{"formula": "bixbyite In2O3", "sg": "Ia-3", "case": "Bi on In's site, charge +2, on the In site with 6 O at 2.18 Å, atom: O with 1 Bi at 2.12 Å and 3 In at 2.20 to 2.30 Å, 2.1 Å from the defect", "xc": "HSE06 ΔSCF on r2SCAN geometries", "remark": "such values missed their lab check", "O 1s core-level shift relative to the perfect crystal [eV]": 1.33}
{"formula": "Cl on O's site in amorphous InGaZnO4 of low density (5.53 g/cm³)", "case": "charge +1, as a chloride ion, with Cl bonded to In at 2.50 Å, In at 2.80 Å", "xc": "r²SCAN", "remark": "a learned potential made the glass", "harmonic wavenumber of the highest localised defect vibration (host immobilised) [cm⁻¹]": 272, "atoms-in-molecules (AIM) charge on that chlorine atom [e]": -0.69}
{"formula": "(001)-oriented Si0.25Ge0.75 (2×1 surface, H-capped apart from the active site)", "case": "band of the antisymmetric Ge-H stretch of GeH3 bonded to Si (4 modes per cell) at the reacting site after the step Ge2H6(g) → GeH3* + GeH3* (at the two atoms of one dimer (bare Si and bare Si)), 2.5 nm² supercell", "xc": "rev-vdW-DF2", "remark": "the product may have lower forms", "intensity-weighted band centre (harmonic) [cm⁻¹]": 2062}
{"formula": "gas-phase negative ion formation via e⁻ + GeFI2 → GeFI + I⁻", "xc": "B2GP-PLYP-D3(BJ)//ωB97X-D3(BJ)", "remark": "not checked against measurements", "0 K thermochemical limit for the reaction [eV]": -2.02}
{"formula": "stack of pseudomorphic GaP on Si(001)", "case": "the stack's interface 1", "xc": "r²SCAN", "remark": "the same calculation in HSE06 missed its lab check", "valence band offset (VBM of Si less that of GaP) [eV]": 0.70}
{"formula": "electron-induced dipolar dissociation of gaseous CF3CH2I into H⁻ and CF3CHI⁺", "case": "parent molecule: 1,1,1-trifluoro-2-iodoethane", "xc": "PBE0-D3(BJ)//ωB97X-D3(BJ)", "remark": "not checked against measurements", "0 K thermochemical limit for the reaction [eV]": 12.45}
{"formula": "the aqueous cleavage of the Si-N bond of Si(NH2)3-NH2 (a cluster model of silicon nitride) by HF with H3O⁺", "case": "3 further explicit waters, etchant at 1 mol/L, its parts already together, an alternative to the lowest path found, associative path", "xc": "DLPNO-CCSD(T)/CBS//B3LYP-D4 plus ωB97M-V/SMD solvation", "remark": "this method missed its lab check; ωB97M-V's Si-N barriers are far below those from measured etch rates", "Gibbs free energy barrier at 25 °C (largest rise from the reactants or any preceding minimum) [kJ/mol]": 31.7}
{"formula": "amorphous La2O3 with one added Ru atom", "case": "charge q = +2, average of all cells", "xc": "r²SCAN", "remark": "a learned potential made the glass", "Bader charge of Ru at the start of migration [e]": 0.95, "total magnetic moment in the initial state of migration [Bohr magnetons]": 2, "nearest-neighbour distance of Ru in the initial state of migration [Å]": 1.95, "lattice strain energy of the amorphous network before the migration jump [eV]": 1.50}
{"formula": "subsurface interstitial C in stepped Ir(211)", "case": "C areal density 1.4 nm⁻², energetically preferred site between 2.15 and 4.3 Å deep", "xc": "BEEF-vdW on rescaled rev-vdW-DF2 geometries", "remark": "the same calculation in rev-vdW-DF2 missed its lab check on pure metals", "absorption energy E_abs (C from gaseous CH4 minus 2 H2, negative values exothermic) [eV]": 3.47, "energy difference ΔE with respect to C at the surface adsorption site [eV]": 2.16}
{"formula": "gas-phase dissociative electron attachment e⁻ + HfCp2(OH) → HfCp(OH)⁻ + Cp", "xc": "B2GP-PLYP-D3(BJ)//ωB97X-D3(BJ)", "remark": "not checked against measurements; spin-contaminated", "0 K thermochemical limit for the reaction [eV]": 4.31}
{"formula": "rearranged form of bare β-Ga2O3(010)", "case": "recoil ejection of O from the surface, 8.276 eV primary knock-on atom O in the topmost position, 2 O–Ga bonds to the slab, directed along the normal toward vacuum, 1.37 nm² cell, 0 K, one simulation", "xc": "r2SCAN molecular dynamics", "m(O) within the atomic spheres at t = 5.54 fs [Bohr magnetons]": 0.00, "m(O) within the atomic spheres at t = 11.92 fs [Bohr magnetons]": 0.00, "m(O) within the atomic spheres at t = 19.72 fs [Bohr magnetons]": 1.06, "m(O) within the atomic spheres at t = 28.7 fs [Bohr magnetons]": 1.17, "m(O) within the atomic spheres at t = 40.56 fs [Bohr magnetons]": 1.29, "m(O) within the atomic spheres at t = 53.91 fs [Bohr magnetons]": 1.38}
{"formula": "fluorosilicate glass (SiOF) with 7% F (modelled as Si36F8O68)", "case": "one triplet O2 molecule, at one cell's bottleneck, centred 2.51 Å from the nearest atom of the undisturbed glass, closest contact O to F 2.64 Å", "xc": "r2SCAN+rVV10", "remark": "not checked against measurements; the glass is a bond-switching model; the search can miss sites where the gas takes an electron or reacts", "overall permeation barrier along the optimal minimum-energy path (MEP) through the glass, referenced to the isolated gas species [eV]": -0.02, "activation energy for diffusion, from the most stable site to the top of the easiest path through the glass [eV]": 0.27, "ZPE correction to the activation energy of permeation [eV]": 0.04}
{"formula": "gaseous As(OMe)2", "case": "name: dimethoxoarsenic", "xc": "binary-encounter-Bethe (BEB) theory on Hartree-Fock orbitals with an ωB97M-V threshold", "remark": "not checked against measurements", "total electron-impact ionization cross section at the peak [Å²]": 11.8, "electron ionization (EI) cross-section peak energy [eV]": 80}
{"formula": "T-phase (P42/nmc) Hf0.5Zr0.5O2 (110) film with 2 layers of metal ions and vacuum on both sides", "case": "indexed on a 3.6 × 3.6 × 5.2 Å cell, Hf and Zr in alternate planes, in-plane lattice relaxed, with areas as cut, bare, held to its symmetry", "xc": "r2SCAN+rVV10", "remark": "not checked against measurements; the film left that phase as it relaxed, and what it became depends on the search", "CN_eff (cation layer 1 from the surface, two-face average)": 5.8}
{"formula": "the aqueous cleavage of the Si-Cl bond of SiH3-Cl by water", "case": "3 further explicit waters, in pure water, associative path", "xc": "DLPNO-CCSD(T)/CBS//B3LYP-D4 plus ωB97M-V/SMD solvation", "remark": "this method missed its lab check", "Gibbs free energy barrier at 25 °C (largest rise from the reactants or any preceding minimum) [kJ/mol]": 33.5, "log10(k_Eyring/s⁻¹) per bond at 25 °C in pure water": 6.9}
{"formula": "gas-phase dissociative electron attachment e⁻ + AlCl2(OPh) → AlCl(OPh)⁻ + Cl", "xc": "r2SCAN-D4//ωB97X-D3(BJ)", "remark": "not checked against measurements", "0 K thermochemical limit for the reaction [eV]": 2.84}
{"formula": "SiGe (F-43m) at a substitutional N doping level of 8.7×10²⁰ cm⁻³ (Ge-site dopant fraction x = 3.7%)", "case": "ordered alloy host, periodically repeated neutral impurities of 3m point symmetry, r2SCAN lattice of the dopant-free host, spin-orbit coupling not included", "xc": "r²SCAN", "remark": "not checked against measurements; another form is close in energy, and other methods may prefer it", "lowest majority-spin CBM sublevel shift (doped minus undoped) [eV]": -0.137, "spectral weight of the lowest CBM-derived majority-spin level [%]": 53, "doping-induced conduction band edge shift ΔE_c for the second split level from the bottom (majority spin) [eV]": 0.206, "spectral weight of the second-lowest level into which the conduction band edge splits (majority spin) [%]": 32}
{"formula": "ZnO (zinc oxide)", "case": "O-site C (C_O), charge -1, spin 1/2, about C1 symmetry, nucleus: Zn with 1 C at 1.97 Å and 3 O at 2.00 to 2.04 Å, 1.97 Å from the atom with the most spin", "xc": "DD-PBE0 on HSE06 geometries", "⁶⁷Zn quadrupolar coupling constant C_Q [MHz]": -16.9, "atomic spin population (Voronoi partitioning) [electrons]": 0.055}
{"formula": "the gas-phase dissociation Si(GeH3)Cl3 → Si(GeH3)Cl2 + Cl", "xc": "CCSD(T)//ωB97X-D3(BJ)", "remark": "not checked against measurements", "bond cleavage energy at 0 K [eV]": 4.60}
{"formula": "Ge_Ni in NiSi(111) (Ni/Si-terminated, site depth 4.0 Å)", "case": "unit cell with b < a < c", "xc": "r2SCAN+rVV10 on rescaled rev-vdW-DF2 geometries", "remark": "the same calculation in rev-vdW-DF2 missed its lab check on pure metals", "E_f(Ge_Ni) vs. solid Ge and FM bulk Ni [eV]": 3.13}
{"formula": "a (100) superlattice of rutile TiO2 and ZrO2", "case": "1 and 1 cation planes in turn, stress-free, space group Cmc21, the ideal rutile cell's axes, single domain at 0 K and fixed strain", "xc": "GGA-PBEsol", "remark": "the same calculation in r2SCAN+rVV10 missed its lab check; the cell is polar, so this may be a frozen ferroelectric's response; undoped rutile TiO2 comes out much too soft", "mean static relative permittivity": 42.3, "static dielectric constant along the stacking direction": 42.2, "static κ along the a axis": 42.2, "ε_b(0)": 42.2, "static permittivity parallel to the c axis": 42.5}
{"formula": "(101) surface of α-cristobalite SiO2 with a single-silanol density of 4.9 nm⁻²", "case": "etch step (*O)3Si(CH3) + H2O(g) → (*O)2Si(CH3)(OH) + *OH (H2O breaking the Si-O back bond), 1.63 nm² supercell", "xc": "HSE06-D3(BJ)//r2SCAN+rVV10 with a CCSD(T) cluster correction", "remark": "not checked against measurements", "pre-reaction adsorption energy (negative = favorable) [eV]": -0.55, "energy of reaction (infinitely separated reactants to product) [eV]": 0.07}
{"formula": "adsorbed AlCl3 on a-Si2N2O with coverages of 1.7 nm⁻² NH2, 3.4 nm⁻² OH and 3.4 nm⁻² NH", "case": "molecular adsorption, coverage 0.85 nm⁻²", "xc": "r2SCAN+rVV10", "remark": "one small patch, and a learned potential made the glass; the surface is metastable, as it has a lower form; a bond of the surface opens", "substrate deformation energy E_def,sub [eV]": 1.30, "adsorbate preparation energy [eV]": 0.71, "interaction energy of the deformed adsorbate and surface [eV]": -4.36, "adsorption energy contribution from nonlocal vdW correlation [eV]": -0.30, "change in zero-point energy upon adsorption [eV]": 0.03, "highest harmonic wavenumber of the adsorbate [cm⁻¹]": 562}
{"formula": "the gas-phase protolysis AlF3 + N2H4 → Al(NH2NH)F2 + HF", "xc": "ωB97X-D3(BJ)", "reaction entropy ΔS_r (298 K, 1 bar) [J/(mol K)]": -8.9, "ΔZPE of reaction [kJ/mol]": -8.2}